Simulation summary

[N12] CsH4KRb2 (space group No. 123), biaxially strained by -1.5% in the (001) plane: theoretical band gap = 2.26 eV
[TPSSh] AgCuIn2Se2Te2 (space group No. 1), shear strain of +2.25% between the [010] and [100] directions: theoretical band gap = 0.61 eV